First-principles data

Q: What does RPBE//rev-vdW-DF2 give for CH3O_ad on the ruthenium (0001) facet already bearing Cp ligands at a surface density of 1.3 nm⁻² (1.59 nm² cell) (remark: the same calculation in rev-vdW-DF2 missed its lab check on clean surfaces; the clean surface's cell may differ in width)?
A: The adsorption energy relative to that on the clean surface (positive = destabilized) is 0.14 eV.

Task: estimate the r2SCAN result for lanthanum substituting for gallium (LaGa) in AlGa7As8 in F-43m (an ordered alloy, on the 4a site with 4 As neighbours at a mean 2.46 Å).
Answer: Q_Bader(La), q = 0 1.58 e

Q: What does r2SCAN+rVV10 on rev-vdW-DF2 geometries give for an ordered monolayer of the amine C6H7N (R-NH2 → RNH2*, R = phenyl) on pristine (110) face of RuAl (3.19 molecules per nm², 2 per cell) (remark: not checked against measurements; r2SCAN+rVV10's magnetism here may be an artefact)?
A: The WF of the uncoated surface is 4.82 eV.

Q: What does HSE06 give for an N vacancy with added F near the interface of Al2SiO5 on GaN(0001) (1.5 Å into the GaN from interface 1, the Ga face, (0001), of GaN against Al2SiO5) (remark: one site in one model; the defect moves or rebonds away from this site; includes a wider rearrangement of the stack; not checked against measurements)?
A: The E_B for F relative to F_i 5.1 Å into GaN (E_F at GaN VBM, E_B > 0 bound) is 2.62 eV and the E_bind(F) w.r.t. F_i 5.1 Å into GaN, positive if bound, E_F = E_midgap of GaN is 2.62 eV.

Task: estimate the r2SCAN+rVV10 result for bare W(110) following nitrogen adsorption, 1.2 × 10¹⁴ cm⁻² N added (0.85 nm² cell) (remark: from a provisional projection).
Answer: pre-modification mean ICOHP of the W-W back bonds that survive, at surface W that becomes bonded to 1 added N -2.60 eV and final-state average ICOHP of the unbroken back bonds to W of surface W atoms having 1 added N neighbours -2.28 eV

Task: estimate the transition-state theory on r2SCAN+rVV10 result for the reaction Si-O + HBr → Si-Br + H-O of one molecule with one Si-O bond in amorphous HfSiO4 network (at one 1.61 Å bond picked for a low transition state, with the attacked Si bonded to 4 O, and the leaving O to 1 Si and 1 Hf at an angle of 109° to the bond) (remark: not checked against measurements; a learned potential made the glass; other bonds change too; the molecule is no longer intact at the start; rough, as the saddle's unstable mode wasn't resolved; the attacked bond doesn't fully break; a higher saddle may lie on the way; no tunnelling or back reaction).
Answer: common logarithm of the preexponential factor A in s⁻¹ (T = 25 °C, zero-point contribution included) 12.4, common logarithm of the preexponential factor A in s⁻¹ (T = 400 °C, zero-point contribution included) 12.7 and common logarithm of the preexponential factor A in s⁻¹ (T = 900 °C, zero-point contribution included) 12.8

Task: estimate the r2SCAN result for S-doped AlP (F-43m, 7.6×10²⁰ cm⁻³, 3.12% of P sites substituted) (periodic array of neutral dopants, at the undoped r2SCAN lattice, no spin-orbit coupling) (remark: not checked against measurements).
Answer: doped-to-undoped band velocity ratio at the Fermi surface, corrected for supercell band folding 1, retained spectral weight (unfolded band, Fermi surface) 94 %, relative S weight in the band's Fermi-surface states 2.9 % and contribution of the replaced host atom to the band at the Fermi surface before doping 1.5 %

Q: What does ωB97M-V/SMD//B3LYP-D4 give for the aqueous oxidation of the Ga-P bond of Ga(OH)2(H2O)-PH2 (a cluster model of GaP) by H2O2 with H3O⁺ (3 further explicit waters, etchant at 1 mol/L, its parts already together, multistep oxidation) (remark: this method missed its lab check; probably too high, as this functional overestimates saddles with a long O-O bond; includes the metal's uptake of water; the metal may hold too few waters)?
A: The relative Gibbs free energy G_rel of TS3 versus separated reactants, P-O formation, Ga-P and O-O bond breaking and H transfer, 25 °C is 66.9 kJ/mol.

Task: estimate the r2SCAN with a full core hole result for an O atom (neighbours Zn at 1.94 Å (which has 4 O), Zn at 2.03 Å (3 O), In at 2.11 Å (5 O), Zn at 2.22 Å (5 O); 3.25 Å from the defect) at an O vacancy (charge 0; the missing O was bonded to 3 In and 2 Zn; nearest metals Zn at 1.6 Å, In at 1.9 Å, In at 2.4 Å, Zn at 2.4 Å and In at 2.7 Å) in amorphous oxide of In and Zn in the atomic ratio 1:2 (remark: such values missed their lab check; a learned potential made the glass; includes a lasting rearrangement of the glass).
Answer: ΔE_onset (O K-edge XAS, relative to the same atom without the defect) -0.73 eV and ΔE_centroid (O K-edge XAS, relative to the same atom without the defect) 0.19 eV

Task: estimate the r2SCAN result for an O atom (bonded to 2 Ga and 2 Zn; 2.75 Å from the defect) at an O vacancy holding one H (charge -1; as H on metal; the missing O was bonded to 1 In, 2 Ga and 1 Zn; nearest metals Zn at 2.1 Å, In at 2.2 Å, Ga at 2.2 Å, Ga at 2.8 Å and Zn at 3.1 Å) in amorphous oxide with a metal composition of In:Ga:Zn = 1:4:1 (remark: not checked against measurements; a learned potential made the glass; it may ionize in a larger cell; metals trap two of the electrons, and in HSE06 such forms are almost never as stable as charge +1; without the cell's charged background, about 0.2 eV higher per unit of positive charge; with the core hole its sign may differ).
Answer: initial-state O 1s core-level shift (CLS) from the mean O binding energy in the defect-free film -0.66 eV and O 1s BE shift (initial state only, same atom, defective minus pristine) -0.26 eV

Task: estimate the r2SCAN ΔSCF on r2SCAN+rVV10 geometries result for an S atom (in C2H5S; bonded to C, and to 4 Ti of the surface) of reacted EtSH (split into C2H5S (on Ti) and H (on Ti)) on bare Ti(0001) surface (coverage 0.84 per nm²) (remark: its lab check passed, but had no case like this; other products may be lower).
Answer: E_B(S 2p3/2) (E_F = 0, calibrated to one experimental line) 162.70 eV

Q: What does PBE0-D3(BJ)//ωB97X-D3(BJ) give for the gas-phase abstraction by O from Cu(N,N'-dimethylacetamidinate), giving Cu(CH3NC(CH3)NCH2) + OH (Me-amd: N,N'-dimethylacetamidinate) (remark: the same calculation in ωB97M-V missed its lab check on activation energies; the saddle lies below the separated products)?
A: The activation enthalpy at 298 K relative to the separated reactants on the triplet surface is -185.9 kJ/mol.